Computed values

monoclinic K3Sr2PtO6 in C2/m by r2SCAN -> effective mass of electrons 23.00 m0
BiAl2Te4 in I4/m by r2SCAN+rVV10 -> effective mass of electrons 0.99 m0
RbKGa2H8 in R-3 by r2SCAN -> effective mass of electrons 0.70 m0
triclinic KCrAs2O7 in P-1 by r2SCAN+U -> effective mass of electrons 2.60 m0
rhombohedral Ag3SF in R3 by r2SCAN -> effective mass of electrons 0.32 m0
tetragonal K2TlGaO4 in I-4 by r2SCAN -> effective mass of electrons 0.46 m0
CaAu2S2 in I41/amd by r2SCAN -> effective mass of electrons 0.49 m0
Fr2AgCoF6 in Immm by r2SCAN+U -> effective mass of electrons 42.00 m0
monoclinic C6H13Cl2NO5 in P21 by r2SCAN+rVV10 -> effective mass of electrons 11.00 m0
Ni3VO4(AsO4) in C2/m by r2SCAN+U -> effective mass of electrons 21.00 m0
triclinic C17H8Fe2O5 in P-1 by r2SCAN+rVV10 -> effective mass of electrons 15.00 m0
rhombohedral Sc3RhS6 in R-3 by r2SCAN -> effective mass of electrons 1.10 m0
monoclinic MgBe2Te3 in Cc by r2SCAN+rVV10 -> effective mass of electrons 0.38 m0
rhombohedral La7Mo7O30 in R-3 by r2SCAN+U -> effective mass of electrons 2.10 m0
triclinic GeSbF5 in P1 by r2SCAN+rVV10 -> effective mass of electrons 2.00 m0
rhombohedral Cs3Dy3ZrS8 in R-3m by r2SCAN+rVV10 -> effective mass of electrons 0.64 m0